Calculated properties

r2SCAN predicts that InAl3As2P2 in P3m1 (-1% uniaxial strain along [11-20]) has an electron effective mass m* of 0.38 mₑ.